First-principles data

* beta-Si3N4 (space group P63/m), Os on Si's site, charge -1, spin 1/2, about Cs symmetry, nucleus: N with 2 Si at 1.67 Å and 1 Os at 1.89 Å, 1.89 Å from the atom with the most spin: r2SCAN on HSE06 geometries (remark: in a test radical the isotropic part was over 25% off the all-electron value) ¹⁴N isotropic hyperfine coupling constant 9.08 MHz, nitrogen-14 anisotropic hyperfine parameter (A∥ − a)/2 3.31 MHz